Simulation summary

single Pb atom on freestanding 1T-TiS2 monolayer with two S vacancies at nearest sites on opposite faces by rev-vdW-DF2 on r²SCAN+rVV10 geometries (remark: not checked against measurements; the empty opening is metastable) -> through-sheet diffusion barrier from where the atom lands 1.40 eV
monoclinic HfO2 [P21/c], interstitial W, net spin 1 μB at charge +5 and 0 μB at charge +4 by HSE (remark: the spin is unsure; an unsure charge correction; such values missed their lab check) -> energy released on relaxing charge state +5 from the equilibrium geometry of charge state +4 to its own 0.83 eV, Huang–Rhys factor in charge state +5, starting from the geometry of charge state +4 19, effective vibrational energy ħΩ of the charge +5 state along the +5/+4 configuration coordinate 36 meV, energy released on relaxing charge state +4 from the equilibrium geometry of charge state +5 to its own 0.85 eV, Huang–Rhys factor in charge state +4, starting from the geometry of charge state +5 19, effective vibrational energy ħΩ of the charge +4 state along the +5/+4 configuration coordinate 36 meV
adsorbed MoI4 on the Si-terminated tetragonal-phase MoSi2(112) slab with a preadsorbed N(CH3)2 coverage of 4.0 nm⁻², supercell area of 1.24 nm² by optB88-vdW//rev-vdW-DF2 (remark: the same calculation in rev-vdW-DF2 missed its lab check on clean surfaces; it may split as it lands) -> E_ad (negative = bound) -0.82 eV
hydroxylated (0001) surface of α-Al2O3 with a bridging OH density of 15.3 nm⁻², Ru atom (in a molecule with no bond to the surface; bonded to 10 C) of intact adsorbed Ru(EtCp)2, θ = 0.73 nm⁻² by r²SCAN on r²SCAN+rVV10 geometries -> ground-state partial charge on Ru from Bader analysis 0.55 e, final-state Bader charge of Ru, including the core-hole charge 0.35 e, adsorbate Bader electron gain in the core-hole state (overstates charge transfer) 0.07
the gas-phase insertion GeCl4 + SiHCl → GeCl3SiHCl2 by PW6B95-D3(BJ)//ωB97X-D3(BJ) (remark: the same calculation in ωB97M-V missed its lab check on activation energies) -> 298 K activation enthalpy for the singlet channel measured from the separated-reactant asymptote -7.5 kJ/mol
gaseous C2F3Cl, name: chlorotrifluoroethylene by G0W0@ωB97X-D3(BJ)//ωB97X-D3(BJ) (remark: not checked against measurements) -> ionisation energy of occupied level 16, counted from the highest, degenerate levels grouped 40.6 eV
amorphous multicomponent oxide with In, Ga and Zn cations in a mole ratio of 3:1:1, O atom (bonded to 2 In and 1 Ga; 2.64 Å from the defect) at an O vacancy with one H 2.9 Å away (charge -1; as H on metal; the missing O was bonded to 2 In, 1 Ga and 1 Zn; the metals nearest to the vacant site are Ga at 1.4 Å, In at 2.0 Å, In at 2.2 Å, Zn at 2.4 Å and Ga at 3.2 Å) by LAK on r²SCAN geometries (remark: such values missed their lab check; a learned potential made the glass; the structure isn't a minimum in HSE06; it may ionize in a larger cell; metals trap two of the electrons, and in HSE06 such forms are almost never as stable as charge +1) -> NQCC C_Q for ¹⁷O 4.22 MHz
Cu(cyclo[CCHCHCHCH])(P(CH3)3) adsorbed on Al/Cu-terminated θ-CuAl2(101) by rev-vdW-DF2 -> intra-adsorbate Cu–C bond length 2.08 Å, longest C–C bond in the adsorbed species 1.49 Å
subsurface interstitial F under the Si/Ti-terminated TiSi(210) surface, axes b < c < a, the most weakly bound atom of an adsorbed layer of 5.1 F atoms/nm² (5 per cell), with the others left on the surface, most stable site up to 2.15 Å deep by rev-vdW-DF2 -> lowest of the three vibrational frequencies of F (host atoms fixed) 289 cm^-1, intermediate frequency among the three frozen-host vibrational modes of the fluorine atom 333 cm^-1, frequency ν of the stiffest of the three localized F modes with the host held fixed 365 cm^-1
amorphous Ga-Zn oxide (Ga:Zn = 1:5), O atom (bonded to 4 Zn; 3.37 Å from the defect) at an O vacancy (charge +2; the missing O was bonded to 1 Ga and 3 Zn; nearest metals Zn at 1.8 Å, Zn at 2.1 Å, Zn at 2.3 Å, Ga at 2.5 Å and Zn at 3.2 Å) by r²SCAN (remark: such values missed their lab check; a learned potential made the glass) -> NQCC C_Q for ¹⁷O 2.59 MHz, η (EFG) 0.47
cristobalite-like germanium(IV) selenide [I-42d, #122], Au(i) center by r²SCAN+rVV10 -> Bader charge of the Au atom in charge state +1 0.04 e
Co(CH2CHCH2)(CO)3* → Co(CH2CHCH)(CO)3* + H* on Co(0001) by r²SCAN+rVV10//rev-vdW-DF2 (remark: this method puts whole depositions too far uphill; a ligand is bound by another atom than usual; its magnetic state may differ from rev-vdW-DF2's) -> reaction energy with each species adsorbed separately -0.55 eV
a Si vacancy with added 3 H near the interface of Si4O5N2 on Si(001), 3.4 Å into the Si from interface 1 by TASK (remark: one site in one model; shallow levels aren't counted) -> thermodynamically stable charge state with the Fermi level at the Si valence band maximum 0.00 e, stable charge state at the Si CBM -1 e
ordered Hf0.5Zr0.5O2 [P2_1, #4], Ta(Zr) center, ordered phase of the alloy by r²SCAN with HSE06 band edges (remark: this method missed its lab check) -> lower end of the stable charge-state range -3 e
amorphous Ga-Zn-O with Ga:Zn = 2:1, Ga atom (bonded to 4 O; 3.28 Å from the defect) at an O vacancy holding one H (charge +1; as H on metal; the missing O was bonded to 2 Ga and 1 Zn; nearest metals Zn at 1.7 Å, Ga at 1.8 Å, Ga at 3.1 Å, Ga at 3.3 Å and Ga at 3.3 Å) by LAK on r²SCAN geometries (remark: such values missed their lab check; a learned potential made the glass) -> ⁷¹Ga QCC (C_Q) 19.3 MHz
α-quartz SiO2(0001) with 9.7 geminal silanols per nm², ordered monolayer of the aminosilane C22H49NSi (O-H* + R-SiMe2(NMe2) → O-SiMe2R* + HNMe2, R = octadecyl) by r²SCAN+rVV10 on rev-vdW-DF2 geometries (remark: not checked against measurements; a small difference, which magnifies errors) -> incremental reaction energy per added molecule (2.44 → 3.25 nm⁻², negative if exothermic) -1.0 eV
m-zirconium oxide, (Ta(Zr) + Cl(O)) complex, charge -1, spin 1/2, on the O site with 3 Zr at a mean 2.09 Å, about C1 symmetry, nucleus: O with 2 Zr at 2.06 to 2.13 Å and 1 Ta at 2.09 Å, 2.09 Å from the atom with the most spin by HSE (remark: this charge is never the stable one; the sign means little, as η is near 1) -> ¹⁷O quadrupole coupling constant -1.58 MHz, quadrupole asymmetry parameter 0.92
Si/C co-doped Al0.67Sc0.33N (4.17% Si on metal sites, 4.17% C on anion sites) constrained to the flat-layered hexagonal geometry, unstressed, disorder represented by a single Al30Sc16Si2C2N46 quasirandom cell by r²SCAN+rVV10 (remark: not checked against measurements) -> ΔE vs. wurtzite (B4) 112.2 meV per formula unit
polar orthorhombic Hf0.25Zr0.75O2 (space group 29) with a cation-site Si fraction of 6.25%, zero stress, single Zr23Hf7Si2O64 SQS, homogeneous polarization switching via Pbcm, O ions crossing the cation planes by HSE06 on r²SCAN+rVV10 geometries (remark: a more distorted form of the stress-free polar phase is lower) -> theoretical E_gap (at the transition state) 5.47 eV
Mg diffusion along the Σ3 (112)[1-10] symmetric tilt grain boundary in fcc Cu by r²SCAN (remark: this method missed its lab check) -> migration energy of the substitutional magnesium–copper vacancy complex along [1-10] 0.56 eV, migration energy of the substitutional magnesium–copper vacancy complex along [11-1] 1.06 eV, activation energy for migration of the Mg interstitial or interstitialcy along [1-10] 0.72 eV, activation energy for migration of the Mg interstitial or interstitialcy along [11-1] 0.98 eV
cubic rocksalt (B1) Al0.67Sc0.33N with zinc and titanium substituting 2.08% and 2.08% of the cations, respectively, unstressed, disorder represented by a single Al30Sc16TiZnN48 quasirandom cell by r²SCAN+rVV10 -> Bader charge of Al (average) 2.52 e, Bader charge of Sc (average) 1.89 e, Bader charge of Zn (average) 1.16 e, Bader charge of Ti (average) 2.12 e, Bader charge of N (average) -2.28 e
Ir(C2H4)2(acac) on Ir(211) with 4.4 Al atoms nm⁻² preadsorbed, 1.82 nm² cell, acac: acetylacetonate by RPBE//rev-vdW-DF2 (remark: the same calculation in rev-vdW-DF2 missed its lab check on clean surfaces; an adsorbed state may be short-lived) -> E_ad (negative = bound) -0.95 eV
Ni(CO)4 adsorbate on delta-Ni2Si(100) indexed with b < a < c, Ni termination, precovered with Si at 13.4 nm⁻², supercell area of 1.05 nm² by r²SCAN+rVV10//rev-vdW-DF2 (remark: the same calculation in rev-vdW-DF2 missed its lab check on clean surfaces; the surface itself rearranges) -> E_ad (negative = bound) -1.44 eV
dissociation of adsorbed MoO2Br2 into adsorbed MoO2Br and Br on C2H5-precovered Mo(110) (3.6 C2H5 per nm²), supercell area of 1.12 nm² by rev-vdW-DF2 (remark: this method missed its lab check on clean surfaces' barriers; the saddle has no imaginary mode on a rigid slab; the layer rearranges into a higher form than its reference, and a lower one may exist) -> apparent activation energy relative to the gas-phase reactant -4.35 eV, transition-state energy relative to that on the clean surface, both referenced to the gas phase 0.83 eV